{"formula": "cubic GaP", "case": "(Te_P–V_Ga) defect complex, charge +1, spin 3/2, about C3v symmetry, nucleus: P with 4 Ga at 2.35 to 2.38 Å, 6.68 Å from the atom with the most spin, mean of 3 alike", "xc": "HSE06 hybrid DFT", "remark": "the ground state is unsure; the isotropic part lacks core polarization", "isotropic ³¹P hyperfine coupling a [MHz]": 4.81, "axial ³¹P hyperfine coupling b (A∥ = a + 2b) [MHz]": 1.57}